Simulation summary

Crystal  Case  Theory  Remark  Result
ZnO  Pt-for-Zn substitution, charge -1, spin 1/2, about Cs symmetry, nucleus: Zn with 4 O at 1.96 to 1.97 Å, 5.02 Å from the atom with the most spin  PBEsol on HSE06 geometries  -  ⁶⁷Zn electric quadrupole coupling e²qQ/h 1.20 MHz; Voronoi spin population of the atom 0.007 electrons
AlN  complex of a Zn-for-Al substitution and a Zr-for-Al substitution, charge -1, spin 1/2, about Cs symmetry, nucleus: Zn with 4 N at 1.99 to 2.06 Å, part of the defect, 2.87 Å from the atom with the most spin  HSE06 hybrid DFT  the sign means little, as η is near 1  ⁶⁷Zn electric quadrupole coupling e²qQ/h -13.8 MHz; EFG asymmetry parameter η 0.93